First-principles data

compound	system	functional	remark	result
amorphous indium gallium zinc oxide with an atomic ratio of In:Ga:Zn = 10:1:1	O atom (bonded to 3 In and 1 Zn at 1.99 to 2.28 Å) (the lower in coupling of 2 such), defect-free, melt-quenched sample 2	HSE06 on r²SCAN geometries	such values missed their lab check; a learned potential made the glass	¹⁷O quadrupole coupling C_Q (eQV_zz/h) -1.40 MHz
amorphous InGaZnO4 of low density (5.53 g/cm³)	O atom (bonded to 4 In; 3.05 Å from the defect) at an O vacancy holding one H (charge -1; as H on metal; the missing O was bonded to 2 In, 1 Ga and 1 Zn; nearest metals Zn at 1.9 Å, Ga at 2.0 Å, In at 2.6 Å, In at 2.8 Å and Ga at 3.2 Å)	HSE06 on r²SCAN geometries	such values missed their lab check; a learned potential made the glass; metals trap two of the electrons, and in HSE06 such forms are almost never as stable as charge +1	¹⁷O quadrupole coupling C_Q (eQV_zz/h) 1.91 MHz
amorphous indium gallium zinc oxide with an atomic ratio of In:Ga:Zn = 3:1:2	O atom (bonded to 1 In, 1 Ga and 2 Zn at 1.87 to 2.20 Å) (the lower in coupling of 2 such), defect-free, melt-quenched sample 6	r2SCAN meta-GGA	such values missed their lab check; a learned potential made the glass	¹⁷O quadrupole coupling C_Q (eQV_zz/h) -2.07 MHz; quadrupolar asymmetry 0.71
amorphous indium gallium zinc oxide with an atomic ratio of In:Ga:Zn = 1:1:4	O atom (bonded to 1 Ga and 3 Zn; 2.73 Å from the defect) at interstitial H (charge -1; as H on metal; nearest metals Zn at 1.7 Å, In at 1.8 Å, Zn at 2.6 Å, Ga at 3.2 Å and Zn at 3.2 Å)	HSE06 on r²SCAN geometries	such values missed their lab check; a learned potential made the glass; usually not the lowest form at this charge	¹⁷O quadrupole coupling C_Q (eQV_zz/h) -2.88 MHz
amorphous indium gallium zinc oxide with an atomic ratio of In:Ga:Zn = 2:1:1	O atom (bonded to 2 In and 2 Ga; to 2 In and 1 Ga without the defect; 2.19 Å from the defect) at an O vacancy holding two H (charge +2; as one H on metal and a hydroxyl; the missing O was bonded to 2 Ga and 1 Zn; nearest metals Ga at 1.8 Å, Ga at 1.9 Å, Zn at 2.1 Å, Ga at 2.5 Å and Ga at 3.7 Å)	LAK on r²SCAN geometries	such values missed their lab check; a learned potential made the glass	¹⁷O quadrupole coupling C_Q (eQV_zz/h) 2.83 MHz
amorphous Ga₂O₃ (a-Ga₂O₃)	O atom (bonded to 3 Ga; 3.88 Å from the defect) at interstitial H (charge -1; as a hydroxyl; nearest metals Ga at 2.5 Å, Ga at 2.5 Å, Ga at 2.8 Å, Ga at 3.0 Å and Ga at 3.0 Å)	LAK on r²SCAN geometries	such values missed their lab check; a learned potential made the glass; metals trap two of the electrons, and in HSE06 such forms are almost never as stable as charge +1; includes a lasting rearrangement of the glass	¹⁷O quadrupole coupling C_Q (eQV_zz/h) 6.61 MHz
amorphous indium gallium zinc oxide with an atomic ratio of In:Ga:Zn = 1:3:2	O atom (bonded to 1 In and 2 Ga; 2.85 Å from the defect) at an O vacancy holding two H (charge 0; as two H on metals; the missing O was bonded to 2 In and 1 Ga; nearest metals In at 1.8 Å, Ga at 1.8 Å, In at 2.3 Å, Ga at 3.1 Å and Ga at 3.2 Å)	HSE06 on r²SCAN geometries	such values missed their lab check; a learned potential made the glass	¹⁷O quadrupole coupling C_Q (eQV_zz/h) 5.02 MHz
amorphous In-Ga-Zn oxide (In:Ga:Zn = 1:3:6)	O atom (bonded to 1 In and 3 Zn; 3.29 Å from the defect) at an O vacancy holding two H (charge +2; as one H on metal and a hydroxyl; the missing O was bonded to 1 In, 1 Ga and 1 Zn; nearest metals Ga at 2.1 Å, Zn at 2.5 Å, In at 2.7 Å, Zn at 3.3 Å and Ga at 3.5 Å)	r2SCAN meta-GGA	such values missed their lab check; a learned potential made the glass	¹⁷O quadrupole coupling C_Q (eQV_zz/h) 2.42 MHz; quadrupolar asymmetry 0.64
amorphous indium gallium zinc oxide with an atomic ratio of In:Ga:Zn = 4:2:3	O atom (bonded to 3 In and 1 Zn; 3.72 Å from the defect) at an O vacancy (charge +2; the missing O was bonded to 2 In, 1 Ga and 1 Zn; nearest metals In at 2.0 Å, Zn at 2.3 Å, Ga at 2.3 Å, In at 2.7 Å and In at 3.4 Å)	LAK on r²SCAN geometries	such values missed their lab check; a learned potential made the glass; the structure isn't a minimum in HSE06; the sign means little, as η is near 1	¹⁷O quadrupole coupling C_Q (eQV_zz/h) 1.61 MHz
amorphous indium gallium zinc oxide with an atomic ratio of In:Ga:Zn = 1:2:1	O atom (bonded to 3 Ga; 2.62 Å from the defect) at interstitial H (charge +1; as a hydroxyl; nearest metals Ga at 2.4 Å, Ga at 2.4 Å, Zn at 2.4 Å, Ga at 2.7 Å and Zn at 2.8 Å)	LAK on r²SCAN geometries	such values missed their lab check; a learned potential made the glass	¹⁷O quadrupole coupling C_Q (eQV_zz/h) 4.15 MHz
amorphous In-Ga oxide (In:Ga = 2:1)	O atom (bonded to 3 In and 1 Ga; 2.58 Å from the defect) at interstitial H (charge -1; as a hydroxyl; nearest metals In at 2.4 Å, In at 2.5 Å, In at 2.6 Å, Ga at 2.8 Å and In at 3.1 Å)	r2SCAN meta-GGA	such values missed their lab check; a learned potential made the glass; the structure isn't a minimum in HSE06; it may ionize in a larger cell; metals trap two of the electrons, and in HSE06 such forms are almost never as stable as charge +1	¹⁷O quadrupole coupling C_Q (eQV_zz/h) -2.25 MHz; quadrupolar asymmetry 0.42
amorphous indium gallium zinc oxide with an atomic ratio of In:Ga:Zn = 3:2:1	O atom (bonded to 2 In and 1 Ga at 1.87 to 2.21 Å), defect-free, melt-quenched sample 2	r2SCAN meta-GGA	such values missed their lab check; a learned potential made the glass	¹⁷O quadrupole coupling C_Q (eQV_zz/h) 3.86 MHz; quadrupolar asymmetry 0.51
amorphous ternary oxide containing indium and zinc in a mole ratio of 1 to 2	O atom (bonded to 2 In and 2 Zn; 2.39 Å from the defect) at interstitial H (charge -1; as H on metal; nearest metals Zn at 1.7 Å, Zn at 1.7 Å, Zn at 1.8 Å, Zn at 2.8 Å and In at 3.2 Å)	LAK on r²SCAN geometries	such values missed their lab check; a learned potential made the glass; it may ionize in a larger cell; usually not the lowest form at this charge	¹⁷O quadrupole coupling C_Q (eQV_zz/h) 2.04 MHz
amorphous ternary oxide containing indium and gallium in a mole ratio of 3 to 1	O atom (bonded to 1 In and 2 Ga; 3.44 Å from the defect) at an O vacancy holding one H (charge -1; as H on metal; the missing O was bonded to 1 In and 2 Ga; nearest metals Ga at 1.7 Å, Ga at 1.9 Å, In at 2.0 Å, In at 3.2 Å and Ga at 3.2 Å)	r2SCAN meta-GGA	such values missed their lab check; a learned potential made the glass; it may ionize in a larger cell; metals trap two of the electrons, and in HSE06 such forms are almost never as stable as charge +1	¹⁷O quadrupole coupling C_Q (eQV_zz/h) 6.03 MHz; quadrupolar asymmetry 0.16
amorphous In-Ga-Zn oxide (In:Ga:Zn = 2:1:3)	O atom (bonded to 3 In and 1 Ga; to 2 In and 1 Ga without the defect; 3.70 Å from the defect) at interstitial H (charge +1; as a hydroxyl; nearest metals Zn at 2.5 Å, In at 2.7 Å, In at 2.7 Å, In at 2.7 Å and Zn at 2.9 Å)	r2SCAN meta-GGA	such values missed their lab check; a learned potential made the glass; includes a lasting rearrangement of the glass	¹⁷O quadrupole coupling C_Q (eQV_zz/h) -2.35 MHz; quadrupolar asymmetry 0.34
amorphous ternary oxide containing indium and gallium in a mole ratio of 1 to 1	O atom (bonded to 1 In and 2 Ga; to 2 In and 2 Ga without the defect; 2.27 Å from the defect) at an O vacancy (charge +2; the missing O was bonded to 1 In and 2 Ga; nearest metals Ga at 1.8 Å, In at 2.3 Å, Ga at 2.7 Å, Ga at 2.8 Å and In at 3.2 Å)	HSE06 on r²SCAN geometries	such values missed their lab check; a learned potential made the glass; includes a lasting rearrangement of the glass	¹⁷O quadrupole coupling C_Q (eQV_zz/h) -3.69 MHz
amorphous In-Ga-Zn oxide (In:Ga:Zn = 1:1:2)	O atom (bonded to 2 In and 1 Zn at 1.95 to 2.14 Å), defect-free, quenched sample 3	LAK on r²SCAN geometries	such values missed their lab check; a learned potential made the glass	¹⁷O quadrupole coupling C_Q (eQV_zz/h) 3.72 MHz
amorphous In2O3	O atom (bonded to 4 In; 2.87 Å from the defect) at interstitial H (charge -1; as H on metal; nearest metals In at 1.8 Å, In at 2.0 Å, In at 3.1 Å, In at 3.4 Å and In at 3.4 Å)	HSE06 on r²SCAN geometries	such values missed their lab check; a learned potential made the glass; usually not the lowest form at this charge; includes a lasting rearrangement of the glass	¹⁷O quadrupole coupling C_Q (eQV_zz/h) 3.05 MHz
amorphous indium gallium zinc oxide with an atomic ratio of In:Ga:Zn = 2:2:1	O atom (bonded to 3 In and 1 Zn at 2.04 to 2.43 Å), defect-free, melt-quenched sample 6	r²SCAN with semicore states	such values missed their lab check; a learned potential made the glass	¹⁷O quadrupole coupling C_Q (eQV_zz/h) 3.85 MHz
amorphous In-Ga-Zn oxide (In:Ga:Zn = 4:1:1)	O atom (bonded to 3 In and 1 Zn at 2.05 to 2.19 Å), defect-free, quenched sample 3	r²SCAN with semicore states	such values missed their lab check; a learned potential made the glass	¹⁷O quadrupole coupling C_Q (eQV_zz/h) -2.74 MHz